Calculations on In5AgPo8 (space group C2) (no spin) with r2SCAN+rVV10 yield a density of 7.45 g/cm³, a cohesive energy of 2.81 eV/atom and a states at Fermi level of 0.006 per eV per atom.

Calculations on lithium nickel iron oxide (LiNiFe4O8) (space group C2/m) with r2SCAN+U yield a net magnetic moment of 0.07 μB/atom.

Calculations on lithium palladium fluoride (LiPd2F5) (space group Cc) with DFT (r2SCAN) yield a net magnetic moment of 0.00 μB/atom.

Calculations on intermetallic Cs3AuPb4 (space group Pmmn) with r2SCAN+rVV10 yield a density of 6.78 g/cm³, an energy above competing phases of -19 meV/atom and a cohesive energy of 2.69 eV/atom.

With DFT (r2SCAN), we obtain for intermetallic EuPtAl (space group Pnma) a net magnetic moment of 2.34 μB/atom.

Calculations on intermetallic Ti2PbBi (space group P-6m2) with DFT (r2SCAN) yield a net magnetic moment of 0.00 μB/atom.

With hybrid DFT (HSE06), we obtain for Hg2Cs2I5Br (space group C2) a computed band gap of 3.01 eV.

With r2SCAN+D4, we obtain for MoNCl (space group Pmmn) a computed band gap of 0.00 eV.